Calculated properties

PbCoGdSi2 [No. 42]
functional: DFT-PBEsol
mean nearest-neighbour distance of Pb: 2.492 angstrom